Computed values

In_i point defect near the interface of a-Al<sub>2</sub>O<sub>3</sub> on a-InGa<sub>3</sub>Zn<sub>2</sub>O<sub>8</sub>, 5.7 Å into the amorphous InGa3Zn2O8 from interface 2, bonded to 6 O at charge +3, bonded to 1 In + 3 O at charge +1 | HISS (remark: one site in one model; the glass itself may hold the carrier; not converged with the cell's size; the same calculation in HSE06 missed its lab check) | transition level above valence band of amorphous InGa3Zn2O8 (+3/+1) 3.68 eV
F_i point defect near the interface of a-HfO<sub>2</sub> on a-InGa<sub>3</sub>Zn<sub>2</sub>O<sub>8</sub>, z = 5.4 Å into a-InGa<sub>3</sub>Zn<sub>2</sub>O<sub>8</sub> (z = 0 at interface 1), nearest bonded atoms 1 Ga at q = +1 and 2 Zn at q = -1 | DFT-r2SCAN (remark: one site in one model; the glass itself may hold the carrier; includes a wider rearrangement of the stack; involves a charge at which the stack's own anions bond to each other; the defect moves or rebonds away from this site; the same calculation in HSE06 missed its lab check) | transition level above valence band of amorphous InGa3Zn2O8 (+1/-1) 0.72 eV